At the hybrid DFT (HSE06) level, TaNbGe [Fmmm, No. 69] (+2% uniaxial strain along [001], other dimensions held) shows a calculated band gap of 0.00 eV.
According to hybrid DFT (HSE06), ScLiO2 [R-3m] has a calculated band gap of 5.32 eV.
According to hybrid DFT (HSE06), CaGaAlS4 [P4/nbm] has a calculated band gap of 3.44 eV.
According to DFT (PBEsol), CsRbAl2S4 [C2] (-2% uniaxial strain along [010]) has a calculated band gap of 3.36 eV.